First-principles data

In$_5$GaSe$_6$ (Cm) ((001) biaxial strain, ε = +1%) was studied in HSE06+D3, where its theoretical smallest valence-to-conduction band gap at the same k-point equals 1.058 eV, its strain-induced change in total energy equals 1.548 meV per atom and its direction-averaged in-plane stress σ$_{ip}$ (positive for tension) equals 0.844 GPa.
Zr$_4$TiC$_2$Se (P$\bar{6}$m2) was studied in PBEsol, where its E$_{form}$ equals -0.84 eV/atom.
CO2-III (Cmce) (at 0.5 GPa) was studied in LDA, where its directionally averaged hole effective mass (harmonic mean) equals 2.967 m0.
Within HSE06, Rb$_2$Li$_2$HfTe$_4$ (C2/m) is found to have a theoretical smallest valence-to-conduction band gap at the same k-point of 1.150 eV.